compound & symmetry & method & frequency of the lowest Γ-point optical mode (negative values denote imaginary frequencies) [1/cm] \\
\hline
Ir₂Sb & Fm3̄m, #225 & MACE-MPA-0 (machine-learned potential) & 140.0 \\